{"compound": "otherwise clean GaN(10-10)", "system": "reaction Al(CH3)2* + H* → AlCH3* + CH4(g) (elimination from an adsorbed fragment; the group's CH3 leaves with the other site's H) at two bonded surface atoms (Ga-H and N-Al(CH3)2), 1.32 nm² cell", "method": "transition-state theory on ωB97M-V//r2SCAN+rVV10", "remark": "not checked against measurements; the surface rearranged as it relaxed", "log10 of the rate constant of crossing the barrier in s⁻¹ (from the start of the path, 700 °C)": 0.6, "log10 of the rate constant of crossing the barrier in s⁻¹ (from the start of the path, 900 °C)": 2.9, "log10 of the rate constant of crossing the barrier in s⁻¹ (from the start of the path, 1100 °C)": 4.5}
{"compound": "InN(0001)-(2×2):H with N adatoms", "system": "reaction GeH4(g) + H* → GeH3* + H2(g) (exchange with a surface group; the molecule's H atom bonds to the surface group's H atom, and the rest of the molecule stays on the surface) at a surface N adatom, in-plane supercell area 1.30 nm²", "method": "transition-state theory on HSE06-D3(BJ)//r2SCAN+rVV10", "remark": "not checked against measurements; this method's largest rise lies between other states", "log10 of the rate constant of crossing the barrier in s⁻¹ (from the adsorbed state, 400 °C)": -0.1, "log10 of the rate constant of crossing the barrier in s⁻¹ (from the adsorbed state, 550 °C)": 1.9, "log10 of the rate constant of crossing the barrier in s⁻¹ (from the adsorbed state, 700 °C)": 3.3}
{"compound": "otherwise clean Ge(001)-2×1", "system": "reaction SiH2CH3* → SiH(CH3)* + H* (decomposition of an adsorbed fragment; the group's H moves to a surface Ge atom that is bonded to its site, and its Si atom bonds to a surface Ge atom that is bonded to its site) at neighbouring atoms of two dimers in one row (Ge-SiH2CH3 and Ge-H), 2.56 nm² cell", "method": "transition-state theory on RPBE//r2SCAN+rVV10", "remark": "r2SCAN+rVV10 missed its lab check on barriers; a state with two lone dangling bonds may have a lower, spin-polarized form; the reference surface relaxed to a lower form", "log10 of the rate constant of crossing the barrier in s⁻¹ (300 °C)": 7.0, "log10 of the rate constant of crossing the barrier in s⁻¹ (400 °C)": 7.8, "log10 of the rate constant of crossing the barrier in s⁻¹ (500 °C)": 8.5}
{"compound": "hydroxylated α-Al₂O₃(0001) with 15.3 bridging OH per nm²", "system": "reaction O-H* + O-Y(OH)2* → (O)2Y(OH)* + H2O (condensation; following O-H* + YCp3 → O-Y(C5H5)2* + CpH and then O-Y(C5H5)2* + H2O → O-Y(C5H5)(OH)* + CpH and then O-Y(C5H5)(OH)* + H2O → O-Y(OH)2* + CpH; the grafted Y is bonded to one O and two OH of the surface), A_cell = 1.37 nm²", "method": "transition-state theory on HSE06-D3(BJ)//r2SCAN+rVV10", "remark": "not checked against measurements; the products lie above the transition state", "log10 of the rate constant of crossing the barrier in s⁻¹ (100 °C)": 4.8, "log10 of the rate constant of crossing the barrier in s⁻¹ (200 °C)": 6.4, "log10 of the rate constant of crossing the barrier in s⁻¹ (300 °C)": 7.5, "log10 of the rate constant of crossing the barrier in s⁻¹ (400 °C)": 8.2}
{"compound": "α-cristobalite SiO2(101) with 4.9 single silanols per nm²", "system": "reaction O-VCl3* + H2O + H2O → O-VCl2(OH)* + HCl + H2O (co-reactant's ligand exchange; following O-H* + VCl4 → O-VCl3* + HCl; the grafted V is bonded to one O and one OH of the surface), 1.63 nm² cell", "method": "transition-state theory on HSE06-D3(BJ)//r2SCAN+rVV10", "remark": "r2SCAN+rVV10 missed its lab check on barriers; the products lie above the transition state", "log10 of the rate constant of crossing the barrier in s⁻¹ (from the adsorbed state, 100 °C)": 1.5, "log10 of the rate constant of crossing the barrier in s⁻¹ (from the adsorbed state, 200 °C)": 3.7, "log10 of the rate constant of crossing the barrier in s⁻¹ (from the adsorbed state, 300 °C)": 5.2, "log10 of the rate constant of crossing the barrier in s⁻¹ (from the adsorbed state, 400 °C)": 6.2}
{"compound": "Si(100)-(2×1):H with one H per dimer atom", "system": "etch step (*Si)2(*SiH)SiF + HF(g) + H2O(g) → (*Si)(*SiH)SiF2 + *SiH + H2O(g) (HF breaking the Si-Si back bond, with H2O as the proton's relay; doped with P; P in place of a subsurface Si, two bonds from the site), A_cell = 1.18 nm²", "method": "transition-state theory on RPBE//r2SCAN+rVV10", "remark": "r2SCAN+rVV10 missed its lab check on barriers; a state is metallic, and so sensitive to the k-mesh; for very heavy doping, and the dopant's effect is uncertain by about 0.1 eV", "log10 of the rate constant of crossing the barrier in s⁻¹ (from the adsorbed state, 25 °C)": -8.7}
{"compound": "clean Ag(111)", "system": "reaction ZnEt2 → ZnEt* + Et* (dissociative adsorption), in-plane supercell area 1.15 nm²", "method": "transition-state theory on r2SCAN+rVV10", "remark": "this method missed its lab check on barriers", "log10 of the rate constant of crossing the barrier in s⁻¹ (from the adsorbed state, 100 °C)": 7.0, "log10 of the rate constant of crossing the barrier in s⁻¹ (from the adsorbed state, 200 °C)": 8.1, "log10 of the rate constant of crossing the barrier in s⁻¹ (from the adsorbed state, 300 °C)": 8.9, "log10 of the rate constant of crossing the barrier in s⁻¹ (from the adsorbed state, 400 °C)": 9.4}
{"compound": "clean AlSb(110) surface", "system": "reaction Al(CH3)3(g) → Al(CH3)2* + CH3* (dissociative adsorption; Al(CH3)2 goes to the Sb atom and CH3 to the Al atom) at two bonded surface atoms (bare Al and bare Sb), in-plane supercell area 1.61 nm²", "method": "transition-state theory on r2SCAN+rVV10", "remark": "this method missed its lab check on barriers", "log10 of the rate constant of crossing the barrier in s⁻¹ (from the adsorbed state, 400 °C)": 12.1}
{"compound": "NH₂/NH-terminated a-Si₃N₄ (4.3 NH₂ nm⁻², 4.3 NH nm⁻²)", "system": "etch step (*N)3SiF + HF(g) + HF(g) → (*N)2SiF2 + *NH + HF(g) (HF breaking the Si-N back bond, with a second HF as the proton's relay), at the Si atom initially bonded to one F (1.60 Å) and three N (1.73, 1.76, 1.78 Å), 1.78 Å bond cleaved, 1.16 nm² surface cell", "method": "transition-state theory on rev-vdW-DF2//r2SCAN+rVV10", "remark": "r2SCAN+rVV10 missed its lab check on barriers; a higher saddle may lie on the way; a proton is already shared or passed in the adsorbed state; its edge-sharing tetrahedra may be unusually reactive; one patch of a glass that a learned potential made; one site of one small amorphous model; the surface is metastable, as it has a lower form", "log10 of the rate constant of crossing the barrier in s⁻¹ (from the adsorbed state, 25 °C)": 0.0, "log10 of the rate constant of crossing the barrier in s⁻¹ (from the adsorbed state, 250 °C)": 5.5, "log10 of the rate constant of crossing the barrier in s⁻¹ (from the adsorbed state, 600 °C)": 8.4}
{"compound": "anatase TiO₂(001) with a terminal hydroxyl coverage of 4.7 OH/nm²", "system": "reaction O-H* + O-Ti(OMe)3* → (O)2Ti(OMe)2* + MeOH (later ligand exchange; following O-H* + Ti(OMe)4 → O-Ti(OMe)3* + MeOH; the grafted Ti is bonded to one O and one OH of the surface), in-plane supercell area 1.28 nm²", "method": "transition-state theory on RPBE//r2SCAN+rVV10", "remark": "r2SCAN+rVV10 missed its lab check on barriers; may be largely strain", "log10 of the rate constant of crossing the barrier in s⁻¹ (100 °C)": -0.9, "log10 of the rate constant of crossing the barrier in s⁻¹ (200 °C)": 1.7, "log10 of the rate constant of crossing the barrier in s⁻¹ (300 °C)": 3.5, "log10 of the rate constant of crossing the barrier in s⁻¹ (400 °C)": 4.7}
{"compound": "hydroxylated rutile SnO₂(110) with 4.7 terminal and 4.7 bridging OH groups per nm²", "system": "reaction O-H* + O-SnBr3* → (O)2SnBr2* + HBr (later ligand exchange; following O-H* + SnBr4 → O-SnBr3* + HBr; the grafted Sn is bonded to one O and one OH of the surface), in-plane supercell area 1.29 nm²", "method": "transition-state theory on RPBE//r2SCAN+rVV10", "remark": "r2SCAN+rVV10 missed its lab check on barriers; sensitive to the slab's thickness", "log10 of the rate constant of crossing the barrier in s⁻¹ (100 °C)": 0.1, "log10 of the rate constant of crossing the barrier in s⁻¹ (200 °C)": 2.9, "log10 of the rate constant of crossing the barrier in s⁻¹ (300 °C)": 4.8, "log10 of the rate constant of crossing the barrier in s⁻¹ (400 °C)": 6.1}
{"compound": "bare monoclinic WO₃(001)", "system": "reaction H2O → OH* + H* (dissociative adsorption), in-plane supercell area 1.08 nm²", "method": "transition-state theory on RPBE//r2SCAN+rVV10", "remark": "r2SCAN+rVV10 missed its lab check on barriers", "log10 of the rate constant of crossing the barrier in s⁻¹ (from the adsorbed state, 400 °C)": 3.7}
{"compound": "clean m-ZrO₂(1̄11)", "system": "etch step *OH + *OH → *O + H2O(g) (H2O forming from OH and a neighbouring OH; once the site has reacted with 2 HF), 1.33 nm² slab cell", "method": "transition-state theory on rev-vdW-DF2//r2SCAN+rVV10", "remark": "not checked against measurements; the initial surface may have a lower form; the products lie above the transition state", "log10 of the rate constant of crossing the barrier in s⁻¹ (25 °C)": -9.6, "log10 of the rate constant of crossing the barrier in s⁻¹ (250 °C)": 0.2, "log10 of the rate constant of crossing the barrier in s⁻¹ (600 °C)": 5.5}
{"compound": "otherwise bare Si(001)-2×1", "system": "reaction CH3* + H* → CH4(g) (recombinative desorption) at facing atoms of two dimer rows (Si-CH3 and Ge-H), A_cell = 2.36 nm²", "method": "transition-state theory on HSE06-D3(BJ)//r2SCAN+rVV10", "remark": "r2SCAN+rVV10 missed its lab check on barriers; a bare dimer is flat rather than buckled in some state; a spin crossing wasn't calculated", "log10 of the rate constant of crossing the barrier in s⁻¹ (400 °C)": -6.5, "log10 of the rate constant of crossing the barrier in s⁻¹ (600 °C)": -2.0, "log10 of the rate constant of crossing the barrier in s⁻¹ (800 °C)": 0.9, "log10 of the rate constant of crossing the barrier in s⁻¹ (1000 °C)": 2.9}
{"compound": "a-InGaZnO₄ slab with a surface OH concentration of 6.9 per nm²", "system": "reaction O-H* + AlMe2(OiPr) → O-AlMe(OiPr)* + CH4 (first ligand exchange), A_cell = 1.16 nm²", "method": "transition-state theory on rev-vdW-DF2//r2SCAN+rVV10", "remark": "r2SCAN+rVV10 missed its lab check on barriers; one patch of a glass that a learned potential made", "log10 of the rate constant of crossing the barrier in s⁻¹ (from the adsorbed state, 100 °C)": 4.2, "log10 of the rate constant of crossing the barrier in s⁻¹ (from the adsorbed state, 200 °C)": 6.1, "log10 of the rate constant of crossing the barrier in s⁻¹ (from the adsorbed state, 300 °C)": 7.4, "log10 of the rate constant of crossing the barrier in s⁻¹ (from the adsorbed state, 400 °C)": 8.2}
{"compound": "TiN(111) with a complete O layer at the next N layer's sites and H on 1/3 of the O", "system": "reaction O-H* + Si2Cl6 → O-Si(SiCl3)Cl2* + HCl (first ligand exchange; SiCl3 = trichlorosilyl), in-plane supercell area 0.93 nm²", "method": "transition-state theory on rev-vdW-DF2//r2SCAN+rVV10", "remark": "r2SCAN+rVV10 missed its lab check on barriers", "log10 of the rate constant of crossing the barrier in s⁻¹ (from the adsorbed state, 300 °C)": 3.4, "log10 of the rate constant of crossing the barrier in s⁻¹ (from the adsorbed state, 400 °C)": 4.6}
{"compound": "otherwise bare GaAs(110)", "system": "reaction H* + H* → H2(g) (recombinative desorption) at two bonded surface atoms (Ga-H and N-H), in-plane supercell area 1.35 nm²", "method": "transition-state theory on r2SCAN+rVV10", "remark": "this method missed its lab check on barriers", "log10 of the rate constant of crossing the barrier in s⁻¹ (400 °C)": -0.6, "log10 of the rate constant of crossing the barrier in s⁻¹ (550 °C)": 2.0, "log10 of the rate constant of crossing the barrier in s⁻¹ (700 °C)": 3.7}
{"compound": "LaF₃(0001) surface", "system": "ligand transfer F* + BF2Cl → Cl* + BF3, which hands Cl to a top La atom (originally bonded to 9 F), 1.33 nm² slab cell", "method": "transition-state theory on HSE06-D3(BJ)//r2SCAN+rVV10", "remark": "r2SCAN+rVV10 missed its lab check on barriers; a higher saddle may lie on the way; a lower path may exist; the products lie above the transition state", "log10 of the rate constant of crossing the barrier in s⁻¹ (from the adsorbed state, 150 °C)": 9.9, "log10 of the rate constant of crossing the barrier in s⁻¹ (from the adsorbed state, 250 °C)": 10.6, "log10 of the rate constant of crossing the barrier in s⁻¹ (from the adsorbed state, 350 °C)": 11.0}
{"compound": "As-dimer-terminated GaAs(100)-(2×2) with one H per dimer", "system": "etch step *Ga + *AsH + HF(g) + HF(g) → *Ga-F + *AsH-H + HF(g) (HF splitting its H-F bond over Ga and AsH, with a second HF as the proton's relay), 1.28 nm² slab cell", "method": "transition-state theory on r2SCAN+rVV10", "remark": "not checked against measurements", "log10 of the rate constant of crossing the barrier in s⁻¹ (from the adsorbed state, 25 °C)": -3.4, "log10 of the rate constant of crossing the barrier in s⁻¹ (from the adsorbed state, 250 °C)": 3.2, "log10 of the rate constant of crossing the barrier in s⁻¹ (from the adsorbed state, 600 °C)": 6.8}
{"compound": "clean Ge(001)-(2×1)", "system": "reaction S (adatom) + Ge (top layer) → S (top layer) + Ge (adatom) (an adatom's exchange into the top layer), in-plane supercell area 2.56 nm²", "method": "transition-state theory on RPBE//r2SCAN+rVV10", "remark": "not checked against measurements", "log10 of the rate constant of crossing the barrier in s⁻¹ (300 °C)": 4.7, "log10 of the rate constant of crossing the barrier in s⁻¹ (400 °C)": 6.0, "log10 of the rate constant of crossing the barrier in s⁻¹ (500 °C)": 6.9}
{"compound": "ScF₃(100) surface at a six-coordinate site", "system": "ligand transfer F* + Al(CH3)3 → CH3* + AlF(CH3)2, which hands CH3 to a top Sc atom (originally bonded to 6 F), 1.62 nm² slab cell", "method": "transition-state theory on HSE06-D3(BJ)//r2SCAN+rVV10", "remark": "r2SCAN+rVV10 missed its lab check on barriers; a higher saddle may lie on the way; a lower path may exist; the products lie above the transition state", "log10 of the rate constant of crossing the barrier in s⁻¹ (from the adsorbed state, 150 °C)": 4.9, "log10 of the rate constant of crossing the barrier in s⁻¹ (from the adsorbed state, 250 °C)": 6.2, "log10 of the rate constant of crossing the barrier in s⁻¹ (from the adsorbed state, 350 °C)": 7.1}
{"compound": "4H-SiC(0001) with 1 ML OH (one per top Si)", "system": "reaction O-H* + InMe3 → O-InMe2* + CH4 (first ligand exchange), A_cell = 0.98 nm²", "method": "transition-state theory on HSE06-D3(BJ)//r2SCAN+rVV10", "remark": "r2SCAN+rVV10 missed its lab check on barriers; on the hexagonally stacked one of this polytype's two terraces", "log10 of the rate constant of crossing the barrier in s⁻¹ (from the adsorbed state, 300 °C)": 7.8, "log10 of the rate constant of crossing the barrier in s⁻¹ (from the adsorbed state, 400 °C)": 8.5}
{"compound": "MgCl2(10-14)", "system": "ligand transfer Cl* + SiI(CH3)3 → I* + SiCl(CH3)3, which hands I to a top Mg atom (originally bonded to 5 Cl), 1.56 nm² cell", "method": "transition-state theory on ωB97M-V//r2SCAN+rVV10", "remark": "r2SCAN+rVV10 missed its lab check on barriers", "log10 of the rate constant of crossing the barrier in s⁻¹ (from the adsorbed state, 150 °C)": -1.6, "log10 of the rate constant of crossing the barrier in s⁻¹ (from the adsorbed state, 250 °C)": 1.1, "log10 of the rate constant of crossing the barrier in s⁻¹ (from the adsorbed state, 350 °C)": 2.9}
{"compound": "H-covered AlN(0001̄)", "system": "reaction AlCH3(g) + H* → AlH(CH3)* (insertion in a surface bond) at a surface N atom, θ(H) = 3/4 of atop sites, 1.00 nm² surface cell", "method": "transition-state theory on r2SCAN+rVV10", "remark": "not checked against measurements", "log10 of the rate constant of crossing the barrier in s⁻¹ (from the adsorbed state, 1100 °C)": 10.4, "log10 of the rate constant of crossing the barrier in s⁻¹ (from the adsorbed state, 1350 °C)": 10.8, "log10 of the rate constant of crossing the barrier in s⁻¹ (from the adsorbed state, 1600 °C)": 11.2}
{"compound": "clean Cu(111)", "system": "reaction AlMe2(OiPr) → AlMe(OiPr)* + Me* (dissociative adsorption), in-plane supercell area 0.88 nm²", "method": "transition-state theory on rev-vdW-DF2//r2SCAN+rVV10", "remark": "r2SCAN+rVV10 missed its lab check on barriers", "log10 of the rate constant of crossing the barrier in s⁻¹ (from the adsorbed state, 100 °C)": 7.4, "log10 of the rate constant of crossing the barrier in s⁻¹ (from the adsorbed state, 200 °C)": 8.5, "log10 of the rate constant of crossing the barrier in s⁻¹ (from the adsorbed state, 300 °C)": 9.2, "log10 of the rate constant of crossing the barrier in s⁻¹ (from the adsorbed state, 400 °C)": 9.7}
{"compound": "amorphous Ta₂O₅ with 4.7 OH groups per square nanometer", "system": "reaction O-H* + O-Ti(OiPr)3* → (O)2Ti(OiPr)2* + iPrOH (later ligand exchange; following O-H* + Ti(OiPr)4 → O-Ti(OiPr)3* + iPrOH; the grafted Ti is bonded to two O and one OH of the surface), in-plane supercell area 1.27 nm²", "method": "transition-state theory on HSE06-D3(BJ)//r2SCAN+rVV10", "remark": "r2SCAN+rVV10 missed its lab check on barriers; one patch of a glass that a learned potential made; the products lie above the transition state", "log10 of the rate constant of crossing the barrier in s⁻¹ (from the start of the path, 100 °C)": 10.7, "log10 of the rate constant of crossing the barrier in s⁻¹ (from the start of the path, 200 °C)": 11.0, "log10 of the rate constant of crossing the barrier in s⁻¹ (from the start of the path, 300 °C)": 11.3, "log10 of the rate constant of crossing the barrier in s⁻¹ (from the start of the path, 400 °C)": 11.5}
{"compound": "bare hexagonal La2O3(0001)", "system": "etch step *OH + *OH → *O + H2O(g) (H2O forming from OH and a neighbouring OH; once the site has reacted with 2 HBr), 1.20 nm² cell", "method": "transition-state theory on HSE06-D3(BJ)//r2SCAN+rVV10", "remark": "not checked against measurements; the initial surface may have a lower form; the products lie above the transition state", "log10 of the rate constant of crossing the barrier in s⁻¹ (25 °C)": -5.8, "log10 of the rate constant of crossing the barrier in s⁻¹ (250 °C)": 2.0, "log10 of the rate constant of crossing the barrier in s⁻¹ (600 °C)": 6.1}
{"compound": "clean m-HfO₂(1̄11)", "system": "ligand transfer O* + SiF4 → O-SiF3* + F*, which hands F to a top Hf atom (originally bonded to 6 O), 1.31 nm² slab cell", "method": "transition-state theory on HSE06-D3(BJ)//r2SCAN+rVV10", "remark": "not checked against measurements; a higher saddle may lie on the way; the saddle covers only a later part of the step", "log10 of the rate constant of crossing the barrier in s⁻¹ (from the adsorbed state, 150 °C)": 11.8, "log10 of the rate constant of crossing the barrier in s⁻¹ (from the adsorbed state, 250 °C)": 12.1}
{"compound": "amorphous Si2N2O with 1.7 NH2, 3.4 OH and 3.4 NH per nm²", "system": "etch step (*NH)2(*O)SiF + HCl(g) → (*NH)(*O)SiClF + *NH2 (HCl breaking the Si-N back bond), at the Si that starts bonded to F at 1.59, O at 1.64, N at 1.69 and N at 1.71 Å, whose 1.71 Å bond breaks, 1.18 nm² cell", "method": "transition-state theory on r2SCAN+rVV10", "remark": "this method missed its lab check on barriers; a higher saddle may lie on the way; a proton is already shared or passed in the adsorbed state; its edge-sharing tetrahedra may be unusually reactive; one patch of a glass that a learned potential made; one site of one small amorphous model; the saddle covers only a later part of the step; the surface is metastable, as it has a lower form", "log10 of the rate constant of crossing the barrier in s⁻¹ (from the adsorbed state, 25 °C)": -6.0, "log10 of the rate constant of crossing the barrier in s⁻¹ (from the adsorbed state, 250 °C)": 2.0, "log10 of the rate constant of crossing the barrier in s⁻¹ (from the adsorbed state, 600 °C)": 6.2}
{"compound": "clean InP(110)", "system": "reaction Bi (adatom) + P (top layer) → Bi (top layer) + P (adatom) (an adatom's exchange into the top layer), 1.47 nm² cell", "method": "transition-state theory on r2SCAN+rVV10", "remark": "not checked against measurements", "log10 of the rate constant of crossing the barrier in s⁻¹ (400 °C)": 4.1, "log10 of the rate constant of crossing the barrier in s⁻¹ (550 °C)": 5.7, "log10 of the rate constant of crossing the barrier in s⁻¹ (700 °C)": 6.8}
{"compound": "hydrogen-covered Si₀.₇₅Ge₀.₂₅ (001) surface with 2×1 periodicity, apart from the reaction site", "system": "reaction Ge2H6(g) → GeH3* + GeH3* (dissociative adsorption) at the two atoms of one dimer (bare Si and bare Si), in-plane supercell area 2.41 nm²", "method": "transition-state theory on r2SCAN+rVV10", "remark": "this method missed its lab check on barriers; a lower path may exist; a structure isn't fully relaxed; one random arrangement of the alloy", "log10 of the rate constant of crossing the barrier in s⁻¹ (from the adsorbed state, 800 °C)": 9.5, "log10 of the rate constant of crossing the barrier in s⁻¹ (from the adsorbed state, 1000 °C)": 10.1}